{"compound": "CoLiCs2C6N6", "space_group": "Fm-3m", "system": "neutral C vacancy (V_C), 32-atom cell", "method": "TM", "total spin moment per cell [μB]": 2.001, "largest atomic spin magnetic moment [μB]": 1.147}
{"compound": "Pd4Pt5IrSi5", "space_group": "C2", "system": "middle pair", "method": "OFR2", "remark": "doubtful: it includes the strain energy of another functional's geometry", "defect pairing energy (negative when pairing is favourable) [eV]": 0.021}
{"compound": "HfTiN2", "space_group": "I41/amd", "method": "r2SCAN meta-GGA", "a-axis lattice constant [Å]": 4.399, "lattice constant c [Å]": 8.786, "density ρ [g/cc]": 9.936, "mean NN distance [Å]": 2.191, "minimum atomic pair distance r_min [Å]": 2.189}
{"compound": "Sn5Cu6Au", "space_group": "Pm", "system": "In-for-Sn substitution (In_Sn) (site 4 of 5), 1 in 10", "method": "HSE06 hybrid DFT", "DOS within ~0.4 eV of E_F [states/eV per atom]": 0.308}
{"compound": "SnGe4O9", "space_group": "C2", "system": "neutral Cu at an interstitial site (Cu_i), 28-atom cell, from the pure elements", "method": "DFT-LDA", "remark": "doubtful: it includes the strain energy of another functional's geometry", "ΔE_f [eV]": 1.78}
{"compound": "VSe5", "space_group": "Cmcm", "system": "sheet, 2 layers", "method": "HSE06+D3(BJ)", "magnetization M [μB per atom]": 0.17}
{"compound": "ZnCoY2", "space_group": "Fm-3m", "system": "(110) slab, 4.8 Å film", "method": "DFT (PBEsol)", "surface energy [J/m^2]": 1.05}
{"compound": "Ti3SiC", "space_group": "Cmcm", "system": "Zr-for-Ti substitution (Zr_Ti) (14-fold site), 1 in 18", "method": "N12", "DOS within ~0.4 eV of E_F [states/eV per atom]": 0.633}
{"compound": "Zn6AgAu8", "system": "(0001) film, about 11 Å thick (on the ordered crystal's own axes), with Pd for the outermost Au", "method": "DFT (PBEsol)", "computed bandgap [eV]": 0.00}
{"compound": "ordered Sn0.25Ge0.75", "space_group": "R3m", "system": "neutral interstitial Sn (Sn_i), 32-atom cell", "method": "HISS", "DOS within ~0.4 eV of E_F [states/eV per atom]": 0.106}
{"compound": "WTi2ZrN2", "space_group": "Amm2", "method": "PBEsol+DMFT", "largest long-lived d-shell local moment in the paramagnetic state [μB]": 0.079, "largest instantaneous d-shell magnetic moment [μB]": 1.526, "quasiparticle mass renormalization": 1.074}
{"compound": "Ag9ZnIn2", "space_group": "P4/mmm", "system": "Sn substituting for In, 1 in 4", "method": "r2SCAN+rVV10", "DOS within ~0.4 eV of E_F [states/eV per atom]": 0.263}